PBEsol predicts that K2PtC2 (P-3m1) (-2% biaxial strain in the (0001) plane) (remark: doubtful: the differences between the cells may be largely numerical noise or rounding) has a harmonic mean of the directional hole effective masses of 0.472 mₑ.
PBEsol predicts that LiAgTa2O6 (R3) (-0.5% isotropic strain within the (0001) plane) (remark: doubtful) has a harmonic mean of the directional hole effective masses of 1.800 mₑ.
PBEsol gives ordered Hf0.5Zr0.5O2 (Pc) (+1% equibiaxial strain in (001), other strain components zero) a harmonic mean of the directional hole effective masses of 1.742 mₑ, a strain energy per atom of 3.237 meV/atom and an average in-plane normal stress (+ tensile, − compressive) of 5.143 GPa.
PBE+D4 gives ordered Al0.5Ga0.5P (P3m1) (+2% equibiaxial strain in (0001), other strain components zero) a harmonic mean of the directional hole effective masses of 0.368 mₑ.
RPBE gives cubic BaZrO3 (Pm-3m) (remark: doubtful) a harmonic mean of the directional hole effective masses of 1.313 mₑ.
rev-vdW-DF2 gives PbZnO2 (P4/nmm) a harmonic mean of the directional hole effective masses of 0.808 mₑ.
r2SCAN gives Zn3SeTe2 (P3m1) a harmonic mean of the directional hole effective masses of 0.241 mₑ, an arithmetic mean of the Voigt and Reuss shear moduli of 26.33 GPa, a modulus of elasticity (Hill average) of 67.90 GPa, a stiffness matrix element C11 of 94.25 GPa and a stiffness matrix element C12 of 35.69 GPa.
PBE+D3(BJ) predicts that Zn2SO4 (P2/c) (-0.75% isotropic strain within the (001) plane) has a harmonic mean of the directional hole effective masses of 0.668 mₑ, a strain energy per atom of 0.384 meV/atom and an average in-plane normal stress (+ tensile, − compressive) of -0.588 GPa.
revTPSS predicts that Ba2TiSnO6 (P4/mmm) has a harmonic mean of the directional hole effective masses of 1.253 mₑ.
PBE predicts that GeSiC2 (P3m1) has a harmonic mean of the directional hole effective masses of 0.561 mₑ.
r2SCAN predicts that Hf2GeSiO8 (I-4m2) has a harmonic mean of the directional hole effective masses of 2.733 mₑ.
PBE gives Y2O3 (R-3c) (-1.6% biaxial strain in the (11-20) plane) (remark: doubtful) a harmonic mean of the directional hole effective masses of 1.786 mₑ.